Task: estimate the SevenNet-0 (machine-learned potential) result for Co₃RuSi₈ [R3̄m] (at p = 6 GPa).
Answer: volume 13.0 Å³ per atom

Task: estimate the DFT-r2SCAN result for La₂NiSe₆Si [P4/mmm].
Answer: volume 22.6 Å³ per atom

Task: estimate the DFT-PBEsol result for AlZr [P4/mmm] (uniaxial strain ε = -0.8% along [001]).
Answer: volume 18.7 Å³ per atom

Task: estimate the MACE-MPA-0 (machine-learned potential) result for As₃Cu₄Mn₄P [Amm2] ((001) in-plane biaxial strain of +2%) (remark: not the ground state).
Answer: volume 14.4 Å³ per atom